Computed values

According to HSE06, Lu3MoO6 (R-3, #148) has a theoretical Eg of 2.87 eV.
According to TASK, PbZn4Se2Te3 (R3m, #160) has a theoretical Eg of 1.44 eV.
According to LDA, Sr2AgO2I (R-3m) has a theoretical Eg of 2.54 eV.
According to HSE06, K2HfTeO6 (Fm-3m, #225) (+1.2% uniaxial strain along [001]) has a theoretical Eg of 4.25 eV.
At the vdW-DF level, La4RuCu (Cmmm, #65) (on the lattice of La4RuIr) shows a theoretical Eg of 0.00 eV.
According to WC, Rb2CdF2I2 (I4/mmm, #139) has a theoretical Eg of 2.41 eV.
At the r²SCAN+D3(BJ) level, Pt2Pd2In (Immm, #71) shows a theoretical Eg of 0.00 eV.
At the HSE06 level, AlBN2 (Pm, #6) (+3.6% biaxial strain in the (100) plane, other dimensions held) shows a theoretical Eg of 2.75 eV.